Calculated properties

At the r2SCAN meta-GGA level, YZn4Ge2 in Pnma shows a mean atomic volume of 17.9 Å^3/atom.
At the r2SCAN+U+rVV10 level, Fe2TeI3 in Cm shows a mean atomic volume of 33.4 Å^3/atom.
At the r2SCAN meta-GGA level, Ba2BiCoO6 in I4/mmm shows a mean atomic volume of 14.1 Å^3/atom.
At the r2SCAN meta-GGA level, CoAl2 in Fddd shows a mean atomic volume of 13.5 Å^3/atom.